Computed values

Q: What does transition-state theory with Eckart tunneling on PW6B95-D3(BJ)//ωB97X-D3(BJ) give for the gas-phase abstraction reaction of TiF₄ with CH₃ to give TiF₃ and CH₃F (remark: not checked against measurements)?
A: The log10 of the rate constant in cm³ molecule⁻¹ s⁻¹ (100 °C, high-pressure limit) is -25.3, the log10 of the rate constant in cm³ molecule⁻¹ s⁻¹ (200 °C, high-pressure limit) is -22.5, the log10 of the rate constant in cm³ molecule⁻¹ s⁻¹ (300 °C, high-pressure limit) is -20.7 and the log10 of the rate constant in cm³ molecule⁻¹ s⁻¹ (400 °C, high-pressure limit) is -19.4.

Task: estimate the HSE result for a Zr substitutional on Al in α-aluminum(III) oxide in R-3c, No. 167 (charge 0, spin 1/2, about C1 symmetry, nucleus: Al with 6 O at 1.84 to 1.97 Å, 3.57 Å from the atom with the most spin) (remark: the isotropic part lacks core polarization).
Answer: isotropic ²⁷Al hyperfine coupling a 4.67 MHz and axial ²⁷Al hyperfine coupling b (A∥ = a + 2b) 0.57 MHz

Q: What does ωB97X-D3(BJ) give for the reaction MoCl₅(g) + SiH₃N(CH₃)₂(g) → Mo(N(CH₃)₂)Cl₄(g) + SiH₃Cl(g) (ligand exchange)?
A: The Mo-N distance (new bond in the first product) is 1.84 Å, the Mo-N Mayer bond order (new bond in the first product) is 1.39, the Hirshfeld charge on the Mo in the first product is 0.70 e, the Si-Cl distance (new bond in the second product) is 2.05 Å, the Si-Cl Mayer bond order (new bond in the second product) is 1.13 and the Hirshfeld charge on the Si in the second product is 0.34 e.

Task: estimate the B2GP-PLYP-D3(BJ)//ωB97X-D3(BJ) result for the gas-phase dissociative electron attachment e⁻ + SnMeCl2 → SnMeCl⁻ + Cl (remark: not checked against measurements).
Answer: thermochemical threshold energy at 0 K 1.29 eV

Q: What does HISS give for interstitial H in amorphous In-Ga oxide (In:Ga = 1:1) (mean over samples) (remark: a learned potential made the glass; the activation energy is too high, to judge by measurements)?
A: The long-range migration barrier from the deepest site (charge +1) is 1.63 eV.

Task: estimate the r²SCAN result for oxygen trapped by the palladium vacancy in dipalladium silicide (Pd₂Si) in P-62m, No. 189 (minimum-energy V_Pd site, O neighbors: 2 Si).
Answer: Bader charge of O -1.58 e and Bader volume of O 12.2 Å³

Q: What does RPBE give for V_Si on the Hf/Si-terminated (101) surface of CuAl₂-type Hf₂Si (ideal bulk truncation, energetically most favorable termination) (remark: the same calculation in r2SCAN missed its lab check on pure metals' adatoms; this ideal face wouldn't be stable in equilibrium)?
A: The migration barrier (along [-1-11]) is 2.11 eV, the activation energy of diffusion, formation plus migration (along [-1-11], stoichiometric crystal at 300 °C) is 3.55 eV, the migration barrier (across [-1-11]) is 2.70 eV and the activation energy of diffusion, formation plus migration (across [-1-11], stoichiometric crystal at 300 °C) is 4.14 eV.

Q: What does ωB97M-V//r²SCAN+rVV10 give for the ligand transfer O* + Hhfac → O-H* + hfac*, which hands hfac to a top In atom (originally bonded to 5 O) on bare bixbyite In2O3(111) (1.78 nm² cell) (remark: not checked against measurements)?
A: The adsorption energy before reaction (negative if bound) is -1.15 eV, the reaction energy (from the separated reactants to the product) is -2.32 eV and the reaction energy (from the separated reactants to the product, in the surface's lowest form found) is -2.54 eV.